First-principles data

We ran HSE06+SOC on electrons in Ba3Ca2Si2N6 (C2/c) and found that its S (600 K, doping 1e+21 cm⁻³) is -45 μV K⁻¹. When SnCo (P63/mmc) is calculated with r²SCAN+SOC, the magneto-crystalline anisotropy energy density K_MCA is 0.28 MJ/m³ and the anisotropy energy E_ani is 0.060 meV per magnetic atom. We ran r²SCAN+rVV10 on a random solid solution of GexPd1−xS (x = 0.938) (Pnma) (remark: The cell didn't keep the structure that is given, since its layers have bonded to each other (one Pd-S contact between them has closed from 3.23 to 2.46 Å), so its values are those of a distorted form) and found that its ΔH_mix is 21.7 meV atom⁻¹, its symmetric Margules parameter W is 0.741 eV per shared site, its calculated density is 4.28 g/cm3 and its volume in excess of the Vegard's law prediction is 0.0 %. When OsPaCo2O8 (Cmmm) is calculated with r²SCAN+U, the principal EFG component V_zz at the Os site is 6.74 ×10²¹ V/m² and the asymmetry parameter of the electric field gradient at Os is 0.31. We ran HSE06+SOC on electrons in NaYO2 (C2/c) and found that its S (300 K, doping 1e+18 cm⁻³) is -393 μV K⁻¹, its S (300 K, doping 1e+19 cm⁻³) is -206 μV K⁻¹, its S (300 K, doping 1e+20 cm⁻³) is -103 μV K⁻¹ and its S (300 K, doping 1e+21 cm⁻³) is -54 μV K⁻¹. When Ti on the Nb site in barium zinc niobate (P-3m1) (growth conditions giving the lowest defect formation energy) is calculated with r²SCAN with HSE06 band edges, the charge-state -1 formation energy (E_F at the VB maximum) is 2.10 eV. We ran HSE06 hybrid DFT on a Sc monovacancy in Sc4C3 (I-43d) and found that its (3-/3+) charge transition level above the VBM is 0.29 eV and its (3-/3+) charge transition level below the CBM is 0.72 eV. When InNi2MnN (P4/mmm) is calculated with r²SCAN+SOC, the orbital moment μ_L of Mn for spins parallel to the c axis is 0.018 μB and the Mn orbital moment for magnetization along the a axis is -0.008 μB. We ran r2SCAN meta-GGA on Nb3Pt/a-SiO2 (remark: a learned potential made the glass) and found that its unrelaxed interfacial separation energy per unit area is 1.658 J m⁻². We ran HSE06+SOC on p-type carriers in HgCu2GeSe2S2 (Fmm2) and found that its S (300 K, doping 1e+18 cm⁻³) is 512 μV K⁻¹, its S (300 K, doping 1e+19 cm⁻³) is 322 μV K⁻¹, its S (300 K, doping 1e+20 cm⁻³) is 167 μV K⁻¹ and its S (300 K, doping 1e+21 cm⁻³) is 62 μV K⁻¹. We ran r2SCAN meta-GGA on Ir2NiY4 (R-3m) and found that its principal EFG component V_zz at the Ir site is -1.71 ×10²¹ V/m² and its asymmetry parameter of the electric field gradient at Ir is 0.00. We ran HSE06 hybrid DFT on N on the O site in amorphous O0.6In0.4 (remark: this method missed its lab check; a learned potential made the glass) and found that its standard deviation of the vertical 0 → +1 trap level above the valence band edge, taken over sites is 0.21 eV and its standard deviation of the vertical -1 → 0 trap level above the valence band edge, taken over sites is 0.22 eV.